1. Al2SnCl8 in C2/c: r²SCAN+rVV10 ⟨q$_{Bader}$⟩(Al) 2.46 e, ⟨q$_{Bader}$⟩(Sn) 1.40 e, ⟨q$_{Bader}$⟩(Cl) -0.79 e
2. Tl3PrNd2Se6 in C2/m: r²SCAN+rVV10 ⟨q$_{Bader}$⟩(Tl) 0.57 e, ⟨q$_{Bader}$⟩(Pr) 1.87 e, ⟨q$_{Bader}$⟩(Nd) 1.86 e, ⟨q$_{Bader}$⟩(Se) -1.22 e
3. PPbS$_{4}$Tl in P2$_{1}$/m: r²SCAN+rVV10 ⟨q$_{Bader}$⟩(Tl) 0.68 e, ⟨q$_{Bader}$⟩(Pb) 1.15 e, ⟨q$_{Bader}$⟩(P) 1.57 e, ⟨q$_{Bader}$⟩(S) -0.85 e
4. C4H14Cl2N2 in P21/c: r²SCAN+rVV10 ⟨q$_{Bader}$⟩(C) 0.15 e, ⟨q$_{Bader}$⟩(H) 0.23 e, ⟨q$_{Bader}$⟩(N) -1.14 e, ⟨q$_{Bader}$⟩(Cl) -0.78 e
5. La$_{3}$Pt$_{5}$Si in Imma: r2SCAN meta-GGA ⟨q$_{Bader}$⟩(La) 1.60 e, ⟨q$_{Bader}$⟩(Pt) -1.13 e, ⟨q$_{Bader}$⟩(Si) 0.84 e
6. TlRu2(P2O7)2 in P-1: r2SCAN meta-GGA ⟨q$_{Bader}$⟩(Tl) 0.87 e, ⟨q$_{Bader}$⟩(Ru) 1.89 e, ⟨q$_{Bader}$⟩(P) 3.88 e, ⟨q$_{Bader}$⟩(O) -1.44 e
7. H$_{6}$IrY in R-3m: r2SCAN meta-GGA ⟨q$_{Bader}$⟩(Y) 2.13 e, ⟨q$_{Bader}$⟩(Ir) -0.07 e, ⟨q$_{Bader}$⟩(H) -0.34 e
8. RbPrSe2 in R-3m: r²SCAN+rVV10 ⟨q$_{Bader}$⟩(Rb) 0.79 e, ⟨q$_{Bader}$⟩(Pr) 1.90 e, ⟨q$_{Bader}$⟩(Se) -1.35 e
9. IO$_{2}$Rb$_{5}$ in Cmcm: r²SCAN+rVV10 ⟨q$_{Bader}$⟩(Rb) 0.76 e, ⟨q$_{Bader}$⟩(O) -1.49 e, ⟨q$_{Bader}$⟩(I) -0.82 e
10. O$_{8}$Pt$_{3}$Te in P6$_{3}$mc: r2SCAN meta-GGA ⟨q$_{Bader}$⟩(Pt) 1.59 e, ⟨q$_{Bader}$⟩(Te) 2.38 e, ⟨q$_{Bader}$⟩(O) -0.89 e
11. Ir$_{3}$PdSb$_{4}$Sr$_{2}$ in P-4m2: r2SCAN meta-GGA ⟨q$_{Bader}$⟩(Sr) 1.43 e, ⟨q$_{Bader}$⟩(Ir) -1.15 e, ⟨q$_{Bader}$⟩(Pd) -0.50 e, ⟨q$_{Bader}$⟩(Sb) 0.28 e
12. Rb3Pr2PmO6 in C2/m: r2SCAN meta-GGA ⟨q$_{Bader}$⟩(Rb) 0.80 e, ⟨q$_{Bader}$⟩(Pr) 2.12 e, ⟨q$_{Bader}$⟩(Pm) 2.11 e, ⟨q$_{Bader}$⟩(O) -1.46 e
13. CuRh$_{9}$Ta$_{2}$ in P4/mmm: r2SCAN meta-GGA ⟨q$_{Bader}$⟩(Ta) 1.62 e, ⟨q$_{Bader}$⟩(Rh) -0.39 e, ⟨q$_{Bader}$⟩(Cu) 0.24 e
14. HgBiAs in R3m: r²SCAN+rVV10 ⟨q$_{Bader}$⟩(Hg) -0.05 e, ⟨q$_{Bader}$⟩(Bi) 0.46 e, ⟨q$_{Bader}$⟩(As) -0.41 e
15. F$_{11}$Np$_{2}$Ra in Ibam: r²SCAN+U ⟨q$_{Bader}$⟩(Ra) 1.83 e, ⟨q$_{Bader}$⟩(Np) 2.99 e, ⟨q$_{Bader}$⟩(F) -0.71 e
16. CaNi$_{2}$Sn in Pmma: r2SCAN meta-GGA ⟨q$_{Bader}$⟩(Ca) 1.34 e, ⟨q$_{Bader}$⟩(Ni) -0.42 e, ⟨q$_{Bader}$⟩(Sn) -0.50 e
17. Pt9Ag3B5 in P-62m: r2SCAN meta-GGA ⟨q$_{Bader}$⟩(Pt) -0.28 e, ⟨q$_{Bader}$⟩(Ag) 0.29 e, ⟨q$_{Bader}$⟩(B) 0.33 e
18. C$_{2}$InSbZr$_{4}$ in P-6m2: r2SCAN meta-GGA ⟨q$_{Bader}$⟩(Zr) 1.62 e, ⟨q$_{Bader}$⟩(In) -0.96 e, ⟨q$_{Bader}$⟩(C) -2.23 e, ⟨q$_{Bader}$⟩(Sb) -1.05 e
19. Al$_{2}$Ge$_{2}$Yb in P-3m1: r2SCAN meta-GGA ⟨q$_{Bader}$⟩(Yb) 1.41 e, ⟨q$_{Bader}$⟩(Al) 1.77 e, ⟨q$_{Bader}$⟩(Ge) -2.47 e
20. BaZrO3 in I4/mcm: r2SCAN meta-GGA ⟨q$_{Bader}$⟩(Ba) 1.58 e, ⟨q$_{Bader}$⟩(Zr) 2.64 e, ⟨q$_{Bader}$⟩(O) -1.41 e
21. Pt$_{2}$Si$_{2}$Zn in C2/m: r2SCAN meta-GGA ⟨q$_{Bader}$⟩(Pt) -1.24 e, ⟨q$_{Bader}$⟩(Zn) 0.60 e, ⟨q$_{Bader}$⟩(Si) 0.94 e
22. Ta3Al in Cmcm: r2SCAN meta-GGA ⟨q$_{Bader}$⟩(Ta) -0.04 e, ⟨q$_{Bader}$⟩(Al) 0.11 e
23. Cs$_{2}$Nb$_{2}$O$_{7}$Sr in C2/m: r2SCAN meta-GGA ⟨q$_{Bader}$⟩(Cs) 0.85 e, ⟨q$_{Bader}$⟩(Sr) 1.65 e, ⟨q$_{Bader}$⟩(Nb) 2.84 e, ⟨q$_{Bader}$⟩(O) -1.29 e
24. Ag$_{2}$FePd$_{9}$ in P4/mmm: r2SCAN meta-GGA ⟨q$_{Bader}$⟩(Fe) 0.88 e, ⟨q$_{Bader}$⟩(Pd) -0.13 e, ⟨q$_{Bader}$⟩(Ag) 0.15 e